Computed values

compound  symmetry  system  theory  remark  result
LaLuS2F2  C2/m  -  r2SCAN meta-GGA  -  heat of formation -3.3 eV/atom
BaCaGa  I4mm  -  HSE06 hybrid DFT  -  DOS within ~0.2 eV of EF 0.685 states/eV per atom; average electron speed at the Fermi level 4.492 10⁵ m/s
Zr4CN  Cmmm  -1% biaxial strain in the (010) plane  HSEsol  -  lowest ω_opt(Γ) (< 0 if imaginary) 73.99 cm⁻¹
Cd2SnPbGe2P2As2  P1  +1.6% biaxial strain in the (100) plane  r2SCAN-L  -  DOS within ~0.2 eV of EF 0.084 states/eV per atom
RhAuCu4  F-43m  -  DFT (PBEsol)  -  resistivity ρ at 300 K 7 μΩ-cm
Mn3Co4Sn  I4/mmm  -  r2SCAN meta-GGA  -  D_calc 8.751 g/cm3; mean distance to the closest neighbouring atom 2.491 Å; lattice constant a 4.096 Å; unit cell dimension c 11.75 Å; mean bond length between the Sn site and its 8 nearest neighbours 2.576 Å
γ′-Co4N  -  +2.4% biaxial strain in the (001) plane  r2SCAN meta-GGA  without LO-TO splitting  maximum zone-center phonon frequency (no LO-TO splitting) 744 cm⁻¹
TaVW2  P2/m  -  SevenNet-0 (machine-learned potential)  -  lowest ω_opt(Γ) (< 0 if imaginary) 73.86 cm⁻¹